Computed values

With r²SCAN+rVV10, we obtain for Sc(OH)$_{2}$Cl [P2$_{1}$/m, No. 11] an electron band mass of 2.80 m0.